Computed values

RuO2 (P42/mnm), interstitial Ar, most stable site, Ar next to 7 O and 1 Ru, host Ru displaced off the lattice sites, Ar taken from Ar gas by r²SCAN+rVV10 on rescaled r²SCAN geometries (remark: not checked against measurements; run without spin, though r2SCAN would give the crystal moments; the small cell strains the interstitial, raising its energy) -> E_sol (no ZPE) 8.60 eV, heat of solution with the ZPE correction calculated in r2SCAN 8.65 eV
perovskite CaTiO₃:Sr,Zr (6 Sr_Ca + 6 Zr_Ti per 8 f.u.), single stress-free SQS cell, P1, axes apc ≤ bpc ≤ cpc by DFT-LDA (remark: not checked against measurements; the perovskite cell's tilts and polarity may come from its cation order) -> max(abs(α − 90°), abs(β − 90°), abs(γ − 90°)) 0.2 degrees